At the PBEsol level, the (11-20) surface of CoCu [P-6m2] (6.1 Å film) shows a work function of 4.57 eV. At the WC level, A15 InNb3 shows a density of states within about 0.4 eV of the Fermi level of 1.359 states/eV per atom.